{"compound": "(112̄0) BaLaZn₂Si₂ surface", "space_group": "P3̄m1, No. 164", "system": "8.5 Å film", "method": "r2SCAN meta-GGA", "average nearest-neighbor distance ⟨d_NN⟩ [Å]": 2.653, "extent of the slab's atomic coordinates along the surface normal [Å]": 6.933, "closest atom–atom distance [Å]": 2.327}
{"compound": "InSbSTe2", "space_group": "Pm", "method": "r²SCAN+D3(BJ)", "m_h* (harmonic average over directions) [m_e]": 0.465}
{"compound": "(111) Mg₃Ga surface", "space_group": "Pm3̄m, No. 221", "system": "12.5 Å film", "method": "PBEsol+D3(BJ)", "remark": "doubtful", "average DOS within approximately ±0.2 eV of the Fermi level [states/eV per atom]": 0.418}
{"compound": "Ti₂NbIn", "space_group": "Fm3̄m, No. 225", "system": "Zr substitutional on Ti, 1 in 16", "method": "r²SCAN+rVV10", "average DOS within approximately ±0.4 eV of the Fermi level [states/eV per atom]": 0.909}
{"compound": "(100) BaAuIn₂Ge surface", "space_group": "I4mm, No. 107", "system": "4.7 Å film", "method": "r2SCAN meta-GGA", "average nearest-neighbor distance ⟨d_NN⟩ [Å]": 2.842, "extent of the slab's atomic coordinates along the surface normal [Å]": 2.857, "closest atom–atom distance [Å]": 2.605}
{"compound": "MnFeAl2", "space_group": "I-4m2", "system": "(100) surface, 5.4 Å film", "method": "PBEsol+DMFT", "calculated E_gap [eV]": 0.0}
{"compound": "Ca2Pd2Ag", "space_group": "Immm", "system": "(100) surface, 6.7 Å film", "method": "r2SCAN meta-GGA", "average DOS within approximately ±0.2 eV of the Fermi level [states/eV per atom]": 0.462}
{"compound": "Ag₆InGa₈", "space_group": "R3̄, No. 148", "system": "neutral Ga monovacancy (9-fold site), 30-atom cell", "method": "r2SCAN meta-GGA", "average DOS within approximately ±0.4 eV of the Fermi level [states/eV per atom]": 0.293}
{"compound": "ordered Mg₀.₅Zn₀.₅S₀.₇₅Se₀.₂₅", "space_group": "Pm, No. 6", "system": "Te substitutional on S (site 1 of 3), 1 in 12", "method": "HSE06 hybrid DFT", "a-axis length [Å]": 6.531, "b-axis length [Å]": 4.010, "c-axis lattice parameter [Å]": 6.930, "average of the 4 shortest interatomic distances from the doping site [Å]": 2.652, "relative change in mean atomic volume [%]": 2.427}
{"compound": "VFe₂S₄", "space_group": "Cm, No. 8", "method": "PBEsol+SOC", "calculated E_gap [eV]": 0.0}
{"compound": "MgSn₂", "space_group": "R32, No. 155", "system": "neutral Sn-on-Mg antisite, 24-atom cell", "method": "HSE06 hybrid DFT", "remark": "doubtful", "average DOS within approximately ±0.4 eV of the Fermi level [states/eV per atom]": 0.372}
{"compound": "(112̄0) SnZrBr₆ surface", "space_group": "R3̄, No. 148", "system": "6.8 Å film", "method": "r²SCAN+D3(BJ)-ATM", "EA [eV]": 4.0}
{"compound": "(110) Ti₂CrRh surface", "space_group": "P4/mmm, No. 123", "system": "10.6 Å film", "method": "DFT-LDA", "net magnetization [μ_B/atom]": 0.2}
{"compound": "Ru₂ZnAl₃", "space_group": "P4/mmm, No. 123", "method": "PBEsol+DMFT", "largest long-lived d-shell local moment in the paramagnetic state [μB]": 0.000, "largest instantaneous d-electron local moment [μB]": 1.357}
{"compound": "(100) HfWO₄ surface", "space_group": "Cmmm, No. 65", "system": "13.5 Å film", "method": "r2SCAN meta-GGA", "average DOS within approximately ±0.2 eV of the Fermi level [states/eV per atom]": 0.342}
{"compound": "La2RhSn4", "space_group": "Amm2", "system": "(010) surface, 6.9 Å film", "method": "DFT (PBEsol)", "remark": "doubtful: the cell's symmetry or starting geometry may have kept it from a lower structure", "γ_surf [J/m2]": 1.2}